Calculated properties

Task: estimate the RPBE//rev-vdW-DF2 result for the reaction Ru(Me-amd)(CO)2* → Ru(CO)2* + Me-amd* on Al-terminated RuAl(100) (Me-amd: N,N'-dimethylacetamidinate) (remark: no saddle, as the path falls straight to the products; the top lies below the separated reactants or products).
Answer: activation energy along the proposed path, from the adsorbed reactant -0.50 eV

Q: What does RPBE//rev-vdW-DF2 give for the reaction SiHF3* → SiF3* + H* on Mo(111) (remark: it probably has a faster way to split; no saddle was found on the path; the reactant is unbound in this method, so this means little; the top lies below the separated reactants or products)?
A: The activation energy along the proposed path, from the adsorbed reactant is -0.07 eV.

Task: estimate the rev-vdW-DF2 result for the reaction IrO(EtCp)* → IrO* + (EtCp)* on Ir(211) (remark: this method missed its lab check; no saddle, as the path falls straight to the products).
Answer: activation energy along the proposed path, from the adsorbed reactant 0.11 eV

Task: estimate the RPBE//rev-vdW-DF2 result for Ti(NH₂)F₄* → Ti(HF)(NH)F₃* on N/Ti-terminated TiN(100) (remark: no saddle, and the path may rise further).
Answer: activation energy along the proposed path, from the adsorbed reactant 1.67 eV

Task: estimate the optB88-vdW//rev-vdW-DF2 result for the reaction Ni(dmap)* → Ni* + dmap* on Ni(111) (dmap: 1-dimethylamino-2-propoxide) (remark: the same calculation in rev-vdW-DF2 missed its lab check; close to its periodic image, so may depend on the cell's size; no saddle, as the path falls straight to the products).
Answer: activation energy along the proposed path, from the adsorbed reactant 0.75 eV

Q: What does RPBE//rev-vdW-DF2 give for SiHBr₂(ads) → SiBr₂(ads) + H(ads) on hexagonal MoSi₂(101̄1) (Si termination) (remark: the surface itself rearranges; no saddle, as the path falls straight to the products; the top lies below the separated reactants or products)?
A: The activation energy along the proposed path, from the adsorbed reactant is -0.20 eV.

Task: estimate the r2SCAN+rVV10//rev-vdW-DF2 result for the reaction Zn(C2H5)(hfac)* → Zn(hfac)* + C2H5* on Ru(0001) (hfac: hexafluoroacetylacetonate) (remark: the same calculation in rev-vdW-DF2 missed its lab check; no saddle, as the path falls straight to the products).
Answer: activation energy along the proposed path, from the adsorbed reactant 0.10 eV and peak energy of the proposed reaction pathway with respect to the gaseous reactant -3.59 eV

Task: estimate the rev-vdW-DF2 result for the reaction WOCl2* → WCl2* + O* on W(110) (remark: this method missed its lab check; no saddle, as the path falls straight to the products).
Answer: activation energy along the proposed path, from the adsorbed reactant 0.34 eV

Task: estimate the optB88-vdW//rev-vdW-DF2 result for the reaction Rh(acac)3* → Rh(acac)2* + acac* on Rh(111) precovered with 7.6 H per nm² (1.57 nm² cell, acac: acetylacetonate) (remark: the same calculation in rev-vdW-DF2 missed its lab check on clean surfaces' barriers; no saddle, and the path may rise further).
Answer: activation energy along the proposed path, from the adsorbed reactant 1.21 eV

Q: What does RPBE//rev-vdW-DF2 give for the reaction Ni(CH3N(CH3)CH2C(CH3)O)(dmap)* → Ni(dmap)* + CH3N(CH3)CH2C(CH3)O* on Al/Ni-terminated NiAl(110) (dmap: 1-dimethylamino-2-propoxide) (remark: close to its periodic image, so may depend on the cell's size; no saddle was found on the path)?
A: The activation energy along the proposed path, from the adsorbed reactant is 0.24 eV.

Q: What does r2SCAN+rVV10//rev-vdW-DF2 give for surface decomposition of Al(CH₃)₃Cl* to Al(CH₃)₃* + Cl* on the Al termination of θ-CuAl₂(001) (remark: the same calculation in rev-vdW-DF2 missed its lab check; no saddle, as the path falls straight to the products)?
A: The activation energy along the proposed path, from the adsorbed reactant is 0.10 eV.

Task: estimate the rev-vdW-DF2 result for the reaction SiH2F2* → SiHF2* + H* on Si-terminated Mo3Si(110) (remark: this method missed its lab check; no saddle was found on the path; the top lies below the separated reactants or products).
Answer: activation energy along the proposed path, from the adsorbed reactant 0.22 eV and peak energy of the proposed reaction pathway with respect to the gaseous reactant -1.24 eV